Formula & System & Functional & Remark & Segregation energy from a substitutional site in bulk Al3Sc (negative if bound) [eV] \\
\hline
Ti substituting for Sc at the Σ5 (310)[001] symmetric tilt grain boundary in L12 Al3Sc & substituting for Sc 2.2 Å from the boundary plane, one solute atom per 1.06 nm² & r²SCAN & not checked against measurements & 0.07 \\